Ta3OsSi3 [Cmcm]
functional: r2SCAN
enthalpy of formation: -0.49 eV atom⁻¹

Ti3Sn9O16 [C222]
functional: r2SCAN
enthalpy of formation: -2.04 eV atom⁻¹

KNa3Ge12P12 [P4/m]
functional: r2SCAN+rVV10
enthalpy of formation: -0.17 eV atom⁻¹

CuZn7Al7GeP8S8 [R3m]
functional: r2SCANh
enthalpy of formation: -0.82 eV atom⁻¹

Y8Bi7Te9 [P-4m2]
functional: r2SCAN
enthalpy of formation: -1.20 eV atom⁻¹

ScNi4Cu [F-43m]
functional: r2SCAN
enthalpy of formation: -0.27 eV atom⁻¹

NbMo4B5 [I4_1/a]
functional: r2SCAN
enthalpy of formation: -0.59 eV atom⁻¹

TeSO5 [P2_12_12_1]
functional: r2SCAN+rVV10
enthalpy of formation: -1.25 eV atom⁻¹

KPb4V3O12 [P-3]
functional: HSE06
enthalpy of formation: -1.99 eV atom⁻¹

CdInBr3 [Cmcm]
functional: r2SCAN+rVV10
enthalpy of formation: -0.92 eV atom⁻¹

Bi2GeTeO8 [P-1]
functional: r2SCAN
enthalpy of formation: -1.38 eV atom⁻¹

wurtzite cobalt(II) oxide
functional: r2SCAN
enthalpy of formation: -1.11 eV atom⁻¹
measured: CoO (cubic, Fm-3m): formation enthalpy = -237.9 kJ/mol (298.15 K)